DFT results

According to DFT-PBEsol, La2SbSe [Fd-3m] has a formation energy of -1.64 eV per atom. According to DFT-PBEsol, Ru5CoPd3Pt [Pmm2] has a formation energy of 0.22 eV per atom. At the PET-MAD-S 1.6+D3(BJ) (machine-learned potential) level, Sc2H2FBr3 [P3m1] shows a formation energy of -1.95 eV per atom. At the DFT-HSE06 level, Au2CdSiSe4 [I-42m] (remark: doubtful: it includes the strain energy of another functional's geometry) shows a formation energy of -0.31 eV per atom. According to SevenNet-l3i5 (machine-learned potential), GdCuIn [P-62m] has a formation energy of -0.43 eV per atom. According to r2SCAN+rVV10, VAg6In [P4/mmm] (remark: not the ground state) has a formation energy of 0.11 eV per atom. According to MS-PBEl, HfZrTi2V2Ru2 [P-4m2] (remark: doubtful: it includes the strain energy of another functional's geometry) has a formation energy of -0.37 eV per atom. According to vdW-DF-cx, ordered Mg0.4Cd0.4Zn0.2Te [Imm2] has a formation energy of -0.54 eV per atom.